InGaZnO4 in the amorphous phase, Ga atom (bonded to 4 O; 2.75 Å from the defect) at an O vacancy holding one H (charge +1; as H on metal; the missing O was bonded to 1 In, 1 Ga and 1 Zn; nearest metals Zn at 2.0 Å, Ga at 2.0 Å, In at 2.5 Å, Ga at 2.7 Å and Ga at 3.1 Å)
functional: HSE06 on r²SCAN geometries
remark: such values missed their lab check; a learned potential made the glass
gallium-71 quadrupolar coupling C_Q: -18.0 MHz